compound & system & functional & remark & result \\
\hline
bare NiAl (110) substrate & Si atom (bonded to 2 F, and to 2 Ni of the surface) of intact adsorbed SiF2, coverage 1.08 per nm² & RPBE ΔSCF on r²SCAN+rVV10 geometries & its lab check passed, but had no case like this & Fermi-referenced Si 2p3/2 XPS binding energy calibrated to a single measured peak 100.90 eV \\
Si(100)-(2×1), with one NH2 and one H on each dimer, and every NH2 on the same side of the row & surface Si atom (bonded to N and Si, and to F and Cl of the adsorbate; 0.5 Å above the adsorbate-free surface's top heavy atom) beside reacted ClF3 (split into Cl (on Si) and 3 × F (on Si)), coverage 0.85 per nm² & PBEsol ΔSCF on r²SCAN+rVV10 geometries & other products may be lower & E$_B$(Si 2p3/2) (adsorbate-free surface E$_{vac}$ = 0, calibrated to one experimental line) 106.20 eV; silicon 2p3/2 core-electron binding energy shift (ΔCEBE) from the same level in the substrate 2.82 eV \\
surface of dried amorphous SiO$_2$, with exposed Si atoms under strain and 1.4 free OH per square nanometre & surface Si atom (bonded to 3 O, and to S of the adsorbate; 1.0 Å below the adsorbate-free surface's top heavy atom) beside reacted EtSH (split into C2H5S (on Si) and H (on O)), coverage 0.69 per nm² & HSE06 ΔSCF on r²SCAN+rVV10 geometries & its lab check passed, but had no case like this; one small patch, and a learned potential made the glass; the surface is metastable, as it has a lower form; other products may be lower & E$_B$(Si 2p3/2) (adsorbate-free surface E$_{vac}$ = 0, calibrated to one experimental line) 108.48 eV; silicon 2p3/2 core-electron binding energy shift (ΔCEBE) from the same level in the substrate -0.37 eV \\
a-Si$_3$N$_4$ surface at coverages of 4.3 nm⁻² for NH$_2$ and 4.3 nm⁻² for NH & Si atom (bonded to 3 Cl and Si, and to N of the surface) of intact adsorbed Si2Cl6, coverage 0.86 per nm² & r²SCAN ΔSCF on r²SCAN+rVV10 geometries & its lab check passed, but had no case like this; one small patch, and a learned potential made the glass; the surface is metastable, as it has a lower form & E$_B$(Si 2p3/2) (adsorbate-free surface E$_{vac}$ = 0, calibrated to one experimental line) 106.63 eV; silicon 2p3/2 core-electron binding energy shift (ΔCEBE) from the same level in the substrate 1.40 eV; initial-state part of BE(Si 2p3/2) − BE(substrate Si 2p3/2) 1.55 eV; final-state (screening) contribution to the Si 2p3/2 binding energy shift from the substrate line -0.15 eV \\